{"compound": "SiH₂CH₃ adsorbed on a silicon-terminated TaSi₂(101̄2) slab precovered with 9.2 chlorine atoms per nm²", "system": "cell cross-section 1.53 nm^2", "method": "RPBE//rev-vdW-DF2", "remark": "the same calculation in rev-vdW-DF2 missed its lab check on clean surfaces; the surface itself rearranges; the layer rearranges into a higher form than its reference, and a lower one may exist; an adsorbed state may be short-lived; the layer has a lower arrangement that the search missed; may include a further rebuilding of the surface; the layer is metastable", "formation energy (against CH4(g), SiH4(g) and H2(g)) [eV]": 1.80, "change in adsorption energy from the clean surface (positive if weaker) [eV]": 1.84}
{"compound": "SiH₃SiH₂SiH₂ adsorbed on the CH₂CHCH₂-precovered (1.7 nm⁻²), Ni/Si-terminated NiSi(111) surface", "system": "cell cross-section 1.16 nm^2", "method": "r²SCAN+rVV10//rev-vdW-DF2", "remark": "the same calculation in rev-vdW-DF2 missed its lab check on clean surfaces", "formation energy (against SiH4(g) and H2(g)) [eV]": -1.14, "change in adsorption energy from the clean surface (positive if weaker) [eV]": 0.03}
{"compound": "interstitial H near the interface of Si3N4 on GaN(1-100)", "system": "3.4 Å into the amorphous Si3N4 from interface 2, bonded to 1 N at charge +1, bonded to 1 Si at charge -1, Fermi level at the VBM of GaN, against H2 molecules", "method": "HSE", "remark": "one site in one model; not checked against measurements", "formation energy (charge -1) [eV]": 4.06}
{"compound": "Co on Si's site near the interface of pseudomorphic Si0.75Ge0.25 on Si(001)", "system": "2.1 Å into the Si0.75Ge0.25 from interface 1, at a site bonded to 4 Si, Fermi level at the VBM of Si0.75Ge0.25, against hcp Co and Si", "method": "HSE", "remark": "one site in one model; a hybrid's energy for a metal is a doubtful reference; not checked against measurements", "formation energy (charge 0) [eV]": 2.01, "formation energy (charge -1) [eV]": 2.32, "formation energy (charge -2) [eV]": 3.01}
{"compound": "HCOO* on Cl-precovered Mo(321), 7.2 Cl nm⁻²", "system": "cell cross-section 1.11 nm^2", "method": "RPBE//rev-vdW-DF2", "remark": "the same calculation in rev-vdW-DF2 missed its lab check on clean surfaces", "formation energy (against H2O(g), CH4(g) and H2(g)) [eV]": 1.93, "change in adsorption energy from the clean surface (positive if weaker) [eV]": 1.65}
{"compound": "In vacancy near the Al₂O₃/InP(001) interface with In termination", "system": "9.4 Å into the InP from interface 2, the lower cation-terminated (001) face of InP against Al2O3, at a site bonded to 4 P, Fermi level at the VBM of InP, against tetragonal In", "method": "HISS", "remark": "one site in one model; the defect moves or rebonds away from this site; a hybrid's energy for a metal is a doubtful reference; not checked against measurements", "formation energy (charge +1) [eV]": 3.05, "formation energy (charge 0) [eV]": 4.52, "formation energy (charge -1) [eV]": 6.08}
{"compound": "Ga-site vacancy close to the interface of Si₃N₄ on the polar Al₀.₂₅Ga₀.₇₅N faces", "system": "3.2 Å into the Al0.25Ga0.75N from interface 1, the metal face, (0001), of Al0.25Ga0.75N against Si3N4, at a site bonded to 4 N, Fermi level at the VBM of Al0.25Ga0.75N, against α-Ga", "method": "HSE", "remark": "one site in one model; the defect moves or rebonds away from this site; a hybrid's energy for a metal is a doubtful reference; not checked against measurements", "formation energy (charge +4) [eV]": 4.24, "formation energy (charge +3) [eV]": 4.40}
{"compound": "C vacancy near the interface of SiO₂ on the polar faces of 4H-SiC (model 3)", "system": "1.2 Å into the 4H-SiC from interface 1, the Si face, (0001), of 4H-SiC against SiO2, at a site bonded to 4 Si, Fermi level at the VBM of 4H-SiC, against graphite", "method": "r²SCAN", "remark": "one site in one model; the defect moves or rebonds away from this site; not checked against measurements", "formation energy (charge +2) [eV]": 2.31, "formation energy (charge +1) [eV]": 3.37}
{"compound": "N on O's site near the interface of amorphous HfO2 on amorphous InGa3Zn2O8", "system": "2.3 Å into the amorphous InGa3Zn2O8 from interface 1, at a site bonded to 2 Ga + 1 In, Fermi level at the VBM of amorphous InGa3Zn2O8, against N2 molecules and O2 molecules", "method": "HISS", "remark": "one site in one model; includes a wider rearrangement of the stack; not converged with the cell's size; its depth differs with its charge; not checked against measurements", "formation energy (charge +5) [eV]": -8.45, "formation energy (charge +4) [eV]": -7.10}
{"compound": "SiH2I adsorbed on Si-terminated MnP-type RhSi(011) (axes b < a < c) precovered with 4.4 PF3 per nm²", "system": "cell cross-section 1.58 nm^2", "method": "RPBE//rev-vdW-DF2", "remark": "the same calculation in rev-vdW-DF2 missed its lab check on clean surfaces", "formation energy (against SiH4(g), HI(g) and H2(g)) [eV]": 0.25, "change in adsorption energy from the clean surface (positive if weaker) [eV]": 1.70}
{"compound": "atomic Si adsorbed on Si-terminated tetragonal WSi2(112) precovered with 12.1 O per nm²", "system": "cell cross-section 1.24 nm^2", "method": "RPBE//rev-vdW-DF2", "remark": "the same calculation in rev-vdW-DF2 missed its lab check on clean surfaces; the surface itself rearranges; the layer rearranges into a higher form than its reference, and a lower one may exist; may include a further rebuilding of the surface", "formation energy (against SiH4(g) and H2(g)) [eV]": 0.72, "change in adsorption energy from the clean surface (positive if weaker) [eV]": 0.67}
{"compound": "CH₃CNCH on the Co/Si-terminated (110) surface of CoSi₂", "method": "RPBE//rev-vdW-DF2", "remark": "the same calculation in rev-vdW-DF2 missed its lab check", "formation energy (against CH4(g), NH3(g) and H2(g)) [eV]": 4.48}
{"compound": "O vacancy close to the o-HfO₂(100)/a-Al₂O₃ heterointerface", "system": "3.9 Å into the amorphous Al2O3 from interface 2, at a site bonded to 3 Al, Fermi level at the VBM of orthorhombic HfO2, against O2 molecules", "method": "r²SCAN", "remark": "one site in one model; not checked against measurements", "formation energy (charge +1) [eV]": 3.93, "formation energy (charge 0) [eV]": 6.68}
{"compound": "H interstitial near the Al₂O₃–Ge(001) interface", "system": "2.2 Å into the Ge from interface 2, the lower (001) face of Ge against Al2O3, bonded to 1 O at charge +1, bonded to 1 Ge at charge -1, Fermi level at the VBM of Ge, against H2 molecules", "method": "HISS", "remark": "one site in one model; its depth differs with its charge; not checked against measurements", "formation energy (charge +1) [eV]": -0.68}
{"compound": "NH₂NH/Ru(101̄5) with 1.8 acac nm⁻² preadsorbed", "system": "1.69 nm² cell, acac: acetylacetonate", "method": "optB88-vdW//rev-vdW-DF2", "remark": "the same calculation in rev-vdW-DF2 missed its lab check on clean surfaces", "formation energy (against NH3(g) and H2(g)) [eV]": -0.07}
{"compound": "N atom adsorbed on Ir(111) at a N precoverage of 3.9 nm⁻²", "system": "cell cross-section 1.03 nm^2", "method": "optB88-vdW//rev-vdW-DF2", "remark": "the same calculation in rev-vdW-DF2 missed its lab check on clean surfaces", "formation energy (against NH3(g) and H2(g)) [eV]": 1.01, "change in adsorption energy from the clean surface (positive if weaker) [eV]": 0.50}
{"compound": "near-interface O vacancy in Al₂SiO₅/GaN(0001)", "system": "3.3 Å into the amorphous Al2SiO5 from interface 2, the N face, (000-1), of GaN against Al2SiO5, at a site bonded to 1 Al + 1 Si, Fermi level at the VBM of GaN, against O2 molecules", "method": "HISS", "remark": "one site in one model; a nearby site is lower; a lower state of another sort isn't counted; not checked against measurements", "formation energy (charge +1) [eV]": 3.86}
{"compound": "SiH₃SiH₂SiH₂ adsorbed on a silicon-terminated NbSi₂(101̄2) slab precovered with 9.1 chlorine atoms per nm²", "system": "cell cross-section 1.53 nm^2", "method": "RPBE//rev-vdW-DF2", "remark": "the same calculation in rev-vdW-DF2 missed its lab check on clean surfaces; the surface itself rearranges; the layer rearranges into a higher form than its reference, and a lower one may exist; the layer has a lower arrangement that the search missed; the search may have missed a lower arrangement of the layer; may include a further rebuilding of the surface", "formation energy (against SiH4(g) and H2(g)) [eV]": 0.24}
{"compound": "dmap adsorbed on Al/Ni-terminated NiAl(110) precovered with 6.4 O per nm²", "system": "0.94 nm² cell, dmap: 1-dimethylamino-2-propoxide", "method": "optB88-vdW//rev-vdW-DF2", "remark": "the same calculation in rev-vdW-DF2 missed its lab check on clean surfaces; the search may have missed a lower arrangement of the layer", "formation energy (against CH4(g), H2O(g), NH3(g) and H2(g)) [eV]": 2.04, "change in adsorption energy from the clean surface (positive if weaker) [eV]": -0.70}
{"compound": "cyclo-C(CHCH₃)CH(O)CHCHCH adsorbed on Rh(100)", "method": "r²SCAN+rVV10//rev-vdW-DF2", "remark": "the same calculation in rev-vdW-DF2 missed its lab check", "formation energy (against CH4(g), H2O(g) and H2(g)) [eV]": 6.14}
{"compound": "interstitial oxygen near the interface between amorphous HfO₂ and monolayer WSe₂", "system": "6.8 Å into the amorphous HfO2 from interface 2, bonded to 3 Hf at charge 0, bonded to 3 Hf at charge -2, Fermi level at the VBM of monolayer WSe2, against O2 molecules", "method": "HSE06+D3(BJ)", "remark": "one site in one model; the defect moves or rebonds away from this site; not checked against measurements", "formation energy (charge 0) [eV]": 0.71}
{"compound": "vacant O site near the amorphous Al₂O₃/monolayer MoS₂ interface", "system": "in a-Al₂O₃, 3.7 Å from interface 1, site bonded to 3 Al, E_F at the monolayer MoS₂ VBM, referenced to molecular O₂", "method": "r²SCAN+rVV10", "remark": "one site in one model; includes a wider rearrangement of the stack; the defect moves or rebonds away from this site; not converged with the cell's size; a lower structure may be missing; not checked against measurements", "formation energy (charge +2) [eV]": 1.30}
{"compound": "CHCHCHCC adsorbed on Al-terminated Ni2Al3(10-11)", "method": "rev-vdW-DF2", "remark": "this method missed its lab check", "formation energy (against CH4(g) and H2(g)) [eV]": 5.41}
{"compound": "interstitial O near the a-Al₂O₃/a-SiO₂ interface", "system": "3.4 Å into the amorphous Al2O3 from interface 1, bonded to 1 O + 1 Si at charge +1, bonded to 2 Si at charge -2, Fermi level at the VBM of amorphous Al2O3, against O2 molecules", "method": "HISS", "remark": "one site in one model; its depth differs with its charge; not checked against measurements", "formation energy (charge +1) [eV]": -0.33, "formation energy (charge -1) [eV]": 4.49}